Computed values

Ca5MgTe6 (space group C2/m, #12), 300 K / r²SCAN+rVV10 / lattice component of thermal conductivity (κl): 4.7 W/m·K / isotopically pure κph: 4.7 W/m·K / lattice thermal conductivity κL for 100 nm grains: 2.6 W/m·K / lattice thermal diffusivity: 3.6 mm²/s / volumetric heat capacity at constant volume: 1.29 MJ/(m³ K) / anharmonic phonon linewidth as a percentage of phonon frequency (weighted by heat capacity): 3.7
AgIn3Se5 (space group P1, #1) / r²SCAN+rVV10 / NN In–Se separation: 2.56 angstrom / NN Ag–Se separation: 2.61 angstrom
Hf(AsO4)F (space group C2/m), holes / HSE06 with spin–orbit coupling (remark: The holes are so heavy that they may hop rather than move in bands, which the calculation assumes) / Seebeck coefficient at 900 K and a carrier concentration of 1e+18 cm⁻³: 874 μV/K / Seebeck coefficient at 900 K and a carrier concentration of 1e+19 cm⁻³: 676 μV/K / Seebeck coefficient at 900 K and a carrier concentration of 1e+20 cm⁻³: 478 μV/K / Seebeck coefficient at 900 K and a carrier concentration of 1e+21 cm⁻³: 280 μV/K
chalcopyrite copper gallium telluride (space group I-42d, #122), Cu 2p3/2 core electrons / HSE06 / binding energy with respect to the top of the valence band: 930.19 eV
AgHf2TeO8 (space group Cmmm, #65), 300 K / r2SCAN / lattice thermal conductivity along the a axis within a single 100 nm grain: 8.9 W/m·K / lattice contribution to the thermal conductivity along b within one grain of size 100 nm: 8.7 W/m·K / intragrain lattice thermal conductivity along c for a grain size of 100 nm: 8.0 W/m·K
olivine-type lithium cobalt arsenate, 300 K / r²SCAN+U / third-order anharmonic force in classically sampled thermal configurations as a percent of the harmonic force: 16 / 100 × τ_4ph⁻¹/τ_total⁻¹ for heat-carrying modes: 15 / tunnelling contribution as a percentage of thermal conductivity: 22
patronite VS4 (space group C2/c) / r²SCAN+rVV10 / rms atomic displacement of vanadium per Cartesian direction at 0 K: 0.044 angstrom / rms atomic displacement of sulfur per Cartesian direction at 0 K: 0.056 angstrom
InAlSeS2 (space group Cmc21, #36), 600 K / r²SCAN+rVV10 / median heat-carrier speed in the least thermally conductive direction: 1.5 km/s / median relaxation time τ of the heat carriers in the most thermally resistive direction: 33 ps
defect chalcopyrite manganese gallium selenide / r2SCAN / high-frequency edge of the phonon DOS: 268 1/cm / ωLO,max at Γ: 268 1/cm / phonon band centre: 158 1/cm / Debye temp. (from avg. phonon frequency): 303 K / maximum phonon gap: 7 1/cm / E_ZPE: 29.3 meV per atom
CaF2-type PtGa2 / r2SCAN / median phonon energy weighted by contribution to the resistivity at 77 K: 6.3 meV
HfOS (space group P213), electrons / HSE06 with spin–orbit coupling / Seebeck coefficient at 300 K and a carrier concentration of 1e+18 cm⁻³: -617 μV/K / Seebeck coefficient at 300 K and a carrier concentration of 1e+19 cm⁻³: -420 μV/K / Seebeck coefficient at 300 K and a carrier concentration of 1e+20 cm⁻³: -232 μV/K / Seebeck coefficient at 300 K and a carrier concentration of 1e+21 cm⁻³: -87 μV/K
ordered Ga0.2Al0.8P (space group Imm2, #44), 600 K / r2SCAN / third-order anharmonic force in classically sampled thermal configurations as a percent of the harmonic force: 22 / 100 × τ_4ph⁻¹/τ_total⁻¹ for heat-carrying modes: 11 / tunnelling contribution as a percentage of thermal conductivity: 2